Computed values

Task: estimate the r2SCAN result for SrMg4Ga2 [Cmmm].
Answer: absolute value of eQV_zz/h at the gallium nucleus 7.15 MHz and frequency of the uppermost Ga NQR line 3.58 MHz

Task: estimate the r2SCAN result for Sc3CuAu2In3 [P-62m].
Answer: absolute value of eQV_zz/h at the copper nucleus 18.0 MHz, frequency of the uppermost Cu NQR line 8.98 MHz, main component Vzz of the EFG tensor at In 5.29 ×10²¹ V/m², In-site field-gradient asymmetry parameter 0.93, absolute value of eQV_zz/h at the indium nucleus 98.7 MHz and frequency of the uppermost In NQR line 15.2 MHz

Task: estimate the r2SCAN+rVV10 result for C17H7BrMnNO4 [P-1].
Answer: absolute value of eQV_zz/h at the manganese nucleus 45.2 MHz, frequency of the uppermost Mn NQR line 12.4 MHz, main component Vzz of the EFG tensor at Br 74.7 ×10²¹ V/m², Br-site field-gradient asymmetry parameter 0.08, absolute value of eQV_zz/h at the bromine nucleus 557 MHz and frequency of the uppermost Br NQR line 279 MHz

Task: estimate the r2SCAN result for Hf4ZrGa [C2/m].
Answer: absolute value of eQV_zz/h at the gallium nucleus 9.12 MHz and frequency of the uppermost Ga NQR line 5.20 MHz

Q: What does r2SCAN give for BaMg2RhIn [P4/mmm]?
A: The absolute value of eQV_zz/h at the indium nucleus is 531 MHz and the frequency of the uppermost In NQR line is 88.5 MHz.

Q: What does r2SCAN give for LaCe2Pd4Ge2Si2 [Immm]?
A: The absolute value of eQV_zz/h at the germanium nucleus is 35.0 MHz, the frequency of the uppermost Ge NQR line is 5.82 MHz, the main component Vzz of the EFG tensor at Si is 0.92 ×10²¹ V/m² and the Si-site field-gradient asymmetry parameter is 0.64.

Q: What does r2SCAN give for Th2Zn [I4/mcm]?
A: The absolute value of eQV_zz/h at the zinc nucleus is 7.07 MHz and the frequency of the uppermost Zn NQR line is 2.12 MHz.

Task: estimate the r2SCAN result for SrCaRh [Cmce].
Answer: absolute value of eQV_zz/h at the calcium nucleus 4.47 MHz, frequency of the uppermost Ca NQR line 0.946 MHz, main component Vzz of the EFG tensor at Rh 2.05 ×10²¹ V/m² and Rh-site field-gradient asymmetry parameter 0.48

Q: What does r2SCAN give for LiCaGe2 [Pnma]?
A: The absolute value of eQV_zz/h at the calcium nucleus is 1.75 MHz and the frequency of the uppermost Ca NQR line is 0.336 MHz.

Task: estimate the r2SCAN result for BiGaO3 [P2_1/c].
Answer: absolute value of eQV_zz/h at the gallium nucleus 32.7 MHz and frequency of the uppermost Ga NQR line 16.6 MHz

Task: estimate the r2SCAN result for Cu2AsSe2S [Cmc2_1].
Answer: absolute value of eQV_zz/h at the arsenic nucleus 110 MHz, frequency of the uppermost As NQR line 55.1 MHz, main component Vzz of the EFG tensor at Se 28.0 ×10²¹ V/m², Se-site field-gradient asymmetry parameter 0.35, main component Vzz of the EFG tensor at S 13.9 ×10²¹ V/m² and S-site field-gradient asymmetry parameter 0.26

Q: What does r2SCAN+rVV10 give for Ba2In3Bi2 [C2/m]?
A: The absolute value of eQV_zz/h at the bismuth nucleus is 499 MHz and the frequency of the uppermost Bi NQR line is 80.9 MHz.

Task: estimate the r2SCAN result for KLaCdO3 [P2_1/m].
Answer: absolute value of eQV_zz/h at the lanthanum nucleus 68.7 MHz, frequency of the uppermost La NQR line 14.7 MHz, main component Vzz of the EFG tensor at Cd 5.30 ×10²¹ V/m² and Cd-site field-gradient asymmetry parameter 0.25

Q: What does r2SCAN give for NiTiSnS3 [P2_1/m]?
A: The absolute value of eQV_zz/h at the titanium nucleus is 11.3 MHz, the frequency of the uppermost Ti NQR line is 2.40 MHz, the main component Vzz of the EFG tensor at Sn is -13.1 ×10²¹ V/m² and the Sn-site field-gradient asymmetry parameter is 0.54.

Q: What does r2SCAN give for HfZr2P [Cmcm]?
A: The absolute value of eQV_zz/h at the zirconium nucleus is 6.67 MHz, the frequency of the uppermost Zr NQR line is 1.99 MHz, the main component Vzz of the EFG tensor at P is 2.24 ×10²¹ V/m² and the P-site field-gradient asymmetry parameter is 0.61.

Task: estimate the r2SCAN+U result for CuZnAuO4 [Imma].
Answer: absolute value of eQV_zz/h at the zinc nucleus 4.64 MHz and frequency of the uppermost Zn NQR line 1.35 MHz

Q: What does r2SCAN+rVV10 give for SrMo6Te8 [R-3]?
A: The absolute value of eQV_zz/h at the molybdenum nucleus is 1.86 MHz and the frequency of the uppermost Mo NQR line is 0.543 MHz.

Q: What does r2SCAN+U give for CsCrMoF6 [C2/c]?
A: The absolute value of eQV_zz/h at the chromium nucleus is 25.8 MHz, the frequency of the uppermost Cr NQR line is 13.0 MHz, the main component Vzz of the EFG tensor at Mo is 3.91 ×10²¹ V/m², the Mo-site field-gradient asymmetry parameter is 0.30, the absolute value of eQV_zz/h at the molybdenum nucleus is 2.08 MHz and the frequency of the uppermost Mo NQR line is 0.613 MHz.

Task: estimate the r2SCAN result for BaCu4SeS2 [P4/mmm].
Answer: absolute value of eQV_zz/h at the sulfur nucleus 2.41 MHz and frequency of the uppermost S NQR line 1.21 MHz

Q: What does r2SCAN give for ScNiP [Pnma]?
A: The absolute value of eQV_zz/h at the nickel nucleus is 5.75 MHz, the frequency of the uppermost Ni NQR line is 2.94 MHz, the main component Vzz of the EFG tensor at P is 3.91 ×10²¹ V/m² and the P-site field-gradient asymmetry parameter is 0.36.

Task: estimate the r2SCAN result for Pd5SbAs [P4/mmm].
Answer: absolute value of eQV_zz/h at the arsenic nucleus 16.6 MHz and frequency of the uppermost As NQR line 8.29 MHz

Task: estimate the r2SCAN result for Ir2MoIn [P4/mmm].
Answer: absolute value of eQV_zz/h at the indium nucleus 105 MHz and frequency of the uppermost In NQR line 17.5 MHz

Q: What does r2SCAN give for SrTc2F11 [I4/mcm]?
A: The absolute value of eQV_zz/h at the technetium nucleus is 36.4 MHz and the frequency of the uppermost Tc NQR line is 5.88 MHz.

Task: estimate the r2SCAN+rVV10 result for C9H9BrO [P2_1/c].
Answer: absolute value of eQV_zz/h at the bromine nucleus 514 MHz and frequency of the uppermost Br NQR line 257 MHz

Task: estimate the r2SCAN result for Sr6Zn2N [P21/c].
Answer: absolute value of eQV_zz/h at the nitrogen nucleus 0.280 MHz and frequency of the uppermost N NQR line 0.227 MHz

Q: What does r2SCAN+rVV10 give for Ba2ZnCoO2Te2 [P3m1]?
A: The absolute value of eQV_zz/h at the cobalt nucleus is 38.1 MHz and the frequency of the uppermost Co NQR line is 8.12 MHz.

Task: estimate the r2SCAN result for PdSbS [Pca2_1].
Answer: absolute value of eQV_zz/h at the sulfur nucleus 10.1 MHz and frequency of the uppermost S NQR line 5.18 MHz

Task: estimate the r2SCAN result for MgAg8Al2 [C2/m].
Answer: absolute value of eQV_zz/h at the aluminum nucleus 2.09 MHz and frequency of the uppermost Al NQR line 0.622 MHz

Task: estimate the r2SCAN result for ZrNb2Ga4 [I4/mmm].
Answer: absolute value of eQV_zz/h at the niobium nucleus 68.7 MHz, frequency of the uppermost Nb NQR line 11.4 MHz, main component Vzz of the EFG tensor at Ga -8.25 ×10²¹ V/m², Ga-site field-gradient asymmetry parameter 0.24, absolute value of eQV_zz/h at the gallium nucleus 34.1 MHz and frequency of the uppermost Ga NQR line 17.2 MHz

Q: What does r2SCAN give for LaMg2Sn [P4/mmm]?
A: The absolute value of eQV_zz/h at the magnesium nucleus is 4.12 MHz, the frequency of the uppermost Mg NQR line is 1.16 MHz, the main component Vzz of the EFG tensor at Sn is 19.3 ×10²¹ V/m² and the Sn-site field-gradient asymmetry parameter is 0.00.

Task: estimate the r2SCAN result for SrCuH3 [Cmc2_1].
Answer: absolute value of eQV_zz/h at the copper nucleus 5.14 MHz and frequency of the uppermost Cu NQR line 2.72 MHz

Task: estimate the r2SCAN result for CaLaNi6Pd2B2 [P6/mmm].
Answer: absolute value of eQV_zz/h at the boron nucleus 0.469 MHz and frequency of the uppermost B NQR line 0.234 MHz